Computed values

| formula | symmetry | system | method | remark | result |
|---|---|---|---|---|---|
| Zr2SiGeO8 | Pmmm | -1% biaxial strain in the (010) plane | PET-MAD-S 1.6+D3(BJ) (machine-learned potential) | - | average volume per atom 10.6 A^3/atom |
| HfO4Sn | P-4m2 | - | PBE+rVV10L | - | average volume per atom 11.4 A^3/atom |
| Al4As3B4N4P | P-6m2 | +1.5% biaxial strain in the (0001) plane | r²SCAN+D3(BJ)-ATM | without LO-TO splitting | highest-frequency Γ mode without LO–TO splitting 964 cm^-1 |
| Au4InAgSn6 | P3m1 | - | PET-OMat-S (machine-learned potential) | - | stiffness matrix element C44 14.24 GPa; polycrystalline Poisson's ratio ν (Hill average) 0.417; longitudinal sound velocity vl (polycrystalline) 2.740 km/s; transverse wave speed cT in a polycrystalline solid 1.035 km/s; Debye temperature from elastic constants 119.8 K |